DFT (r2SCAN) run on orthorhombic MoMnCo2P2 [Pmn21, No. 31] finished: theoretical band gap = 0.00 eV
HSEsol run on GeBi2S2Te2 [R3m], sheet, 1 layer finished: theoretical minimum vertical band gap = 1.468 eV
r2SCAN+rVV10 run on Fe3Ga, (111) film, about 8 Å thick, with Ni for the outermost Fe finished: workfunction = 4.81 eV
r2SCAN+rVV10 run on orthorhombic Al4P3As [Amm2, No. 38], mercury replacing aluminum (Hg_Al) (next to 4 P), (001)-oriented, in-plane biaxial strain of -1.2%, 1 of 16 sites doped (remark: doubtful: it includes the strain energy of another functional's geometry) finished: substitution energy E_sub = 2.66 eV
DFT (PBEsol) run on rhombohedral Ge7Si5 [R3, No. 146], arsenic replacing silicon (As_Si) (site 1 of 5), sublattice concentration 1/10 finished: substitution energy E_sub = 0.44 eV
hybrid DFT (HSE06) run on rhombohedral Mg4TeSe3 [R3m, No. 160], (11-20) surface, thickness t = 8.7 Å finished: theoretical band gap = 3.15 eV
PBE+D3(BJ) run on 4H-SnS2 [P63mc], sheet, 5 layers (remark: doubtful) finished: electron affinity (EA) = 5.34 eV; vs lab value: SnS2 (P-3m1): electron affinity 4.16 eV (single crystal, 300 K, slight surface contamination, possible band bending, XPS and IPES)
DFT (r2SCAN) run on LaPd2In [P63/mmc], Lu substituting for La, 1 in 8 finished: substitution energy E_sub = 0.15 eV
DFT (PBE) run on LiMnNbO4 [P4322], neutral Mn vacancy, 28-atom cell finished: theoretical maximum bandgap in the neighbourhood of the Fermi energy = 0.695 eV, theoretical energy gap between occupied and unoccupied states = 0.224 eV
DFT (PBEsol) run on tetragonal WAs [I41md, No. 109], (110) surface, thickness t = 4.7 Å finished: workfunction = 4.75 eV
WC run on rhombohedral SiC3 [R3m, No. 160], neutral vacant carbon site (Va_C) (next to 4 C), -0.75% equibiaxial strain in (0001) ∥ cubic {111}, supercell size: 28 atoms finished: cell spin magnetic moment = 2 μ_B, maximum spin magnetic moment on a single atom = 0.240 μ_B
DFT (PBEsol) run on monoclinic BaSeO3 [P21/m, No. 11] finished: enthalpy of formation = -2.00 eV per atom; vs lab value: formation enthalpy -1040.6 kJ/mol (single crystal, 298 K)
EAM (force field) run on orthorhombic Co2PtCu [Pmmm, No. 47], (110) surface, thickness t = 4.2 Å finished: surface energy γ = 2.25 J m-2
MACE-MPA-0 (machine-learned potential) run on trigonal WMoSeTe3 [P3m1, No. 156], neutral antisite tungsten on the selenium sublattice (W_Se), relative to the pure elements, supercell of 24 atoms (remark: doubtful: it includes the strain energy of another functional's geometry) finished: formation enthalpy = 4.80 eV
vdW-DF run on monoclinic WMoS2Se2 [Cm, No. 8], two-dimensional structure, 2 monolayers finished: orientationally averaged effective hole mass (harmonic average) = 1.076 m₀
DFT (PBEsol) run on rhombohedral Li8PbO6 [R-3, No. 148], neutral vacant oxygen site (Va_O), relative to the pure elements, supercell of 30 atoms (remark: doubtful) finished: formation enthalpy = 3.39 eV
r2SCAN+D3(BJ) run on monoclinic Mo4Se5S3 [Cm, No. 8], two-dimensional structure, 2 monolayers finished: orientationally averaged effective hole mass (harmonic average) = 1.249 m₀
DFT (PBE) run on CsCl-type CsI [Pm-3m, No. 221], (110) surface, thickness t = 13.2 Å finished: surface energy γ = 0.10 J m-2
PBE+D3(BJ) run on hexagonal MoSeTe [P-6m2, No. 187], bismuth replacing tellurium (Bi_Te), sublattice concentration 1/8 finished: lattice constant a = 3.361 angstrom, c-axis length = 13.36 angstrom, mean dopant–neighbour distance over the 3 closest atoms = 2.873 angstrom, volumetric strain based on volume per atom = -0.176 %
MACE-MPA-0 (machine-learned potential) run on α-cristobalite SiO2, (100) surface, thickness t = 10.1 Å finished: surface energy γ = 1.79 J m-2; vs lab value: SiO2 (amorphous): mean surface energy 0.259 J/m² (296 K, surface enthalpy, dried precipitated silica gel, heat of solution calorimetry)
DFT (PBE) run on FeB-type YNi finished: electronic density of states near the Fermi level (within about 0.2 eV) = 0.766 states/eV per atom
DFT (PBE) run on trigonal SnSiC2 [P3m1, No. 156], neutral carbon self-interstitial (C_i), 36-atom host supercell finished: cell spin magnetic moment = 2 μ_B, maximum spin magnetic moment on a single atom = 0.230 μ_B
DFT-LDA run on rhombohedral Ta2Ag3W3 [R-3m, No. 166] finished: electronic density of states near the Fermi level (within about 0.4 eV) = 1.034 states/eV per atom
DFT (r2SCAN) run on tetragonal Zr2Au [I4/mmm, No. 139], platinum replacing gold (Pt_Au), sublattice concentration 1/9 (remark: doubtful: it includes the strain energy of another functional's geometry) finished: substitution energy E_sub = -0.88 eV